{"formula": "Li2Al", "sg": "C2/m, #12", "xc": "DFT (r2SCAN)", "frequency of the lowest Γ-point optical mode (negative values denote imaginary frequencies) [cm⁻¹]": 145.8}
{"formula": "NbGaCl6", "sg": "R-3, #148", "xc": "DFT (r2SCAN)", "remark": "without LO-TO splitting", "maximum zone-center phonon frequency (no LO-TO splitting) [cm⁻¹]": 353}
{"formula": "BeCdSe2", "sg": "Pmn2_1, #31", "xc": "DFT (r2SCAN)", "theoretical bandgap [eV]": 1.93}
{"formula": "Ti3Cu2Al3", "sg": "P3m1, #156", "xc": "revTPSS", "total magnetic moment per atom [Bohr magnetons per atom]": 0.21}
{"formula": "NaGaIn2Br6", "sg": "R-3, #148", "xc": "DFT (LDA)", "average electron effective mass [m₀]": 1.80}
{"formula": "β-tellurium trioxide", "case": "-1.6% uniaxial strain along [0001]", "xc": "r2SCAN+D3(BJ)", "strain energy [meV/atom]": 2.056, "uniaxial stress σ (positive in tension) [GPa]": -3.509}
{"formula": "InSnIBr2", "sg": "C2/m, #12", "xc": "DFT (PBEsol)", "remark": "doubtful", "average high-frequency dielectric constant": 7.026, "mean long-wavelength refractive index": 2.651}
{"formula": "Zr2AlN", "sg": "R-3m", "case": "on the lattice of Zr2InN", "xc": "hybrid DFT (HSE06)", "electronic density of states near the Fermi level (within about 0.2 eV) [states/eV per atom]": 0.322, "average band velocity magnitude at EF [10⁵ m/s]": 4.978}
{"formula": "Al4N3P", "sg": "P3m1, #156", "xc": "DFT (PBEsol)", "frequency of the lowest Γ-point optical mode (negative values denote imaginary frequencies) [cm⁻¹]": 98.44}
{"formula": "PdIr2Si2", "sg": "P-3m1", "xc": "DFT (r2SCAN)", "electronic density of states near the Fermi level (within about 0.2 eV) [states/eV per atom]": 0.521, "isotropically averaged Drude plasma energy [eV]": 5.169, "ħω_p,ab [eV]": 5.252, "c-axis unscreened plasma energy [eV]": 5.001, "⟨ρλ⟩ (orientational average) [10⁻¹⁶ Ω m²]": 12.01, "in-plane ρλ product [10⁻¹⁶ Ω m²]": 10.76}
{"formula": "FeRhSi2", "sg": "P4/mmm, #123", "xc": "BLYP", "electronic density of states near the Fermi level (within about 0.2 eV) [states/eV per atom]": 0.556, "average band velocity magnitude at EF [10⁵ m/s]": 3.689, "spin polarization ratio near the Fermi energy [%]": 60.73, "largest single-site spin moment (m_max) [μB]": 0.910}
{"formula": "CaScB4", "sg": "P6/mmm, #191", "xc": "revTPSS", "mean atomic volume [Å^3/atom]": 11.0}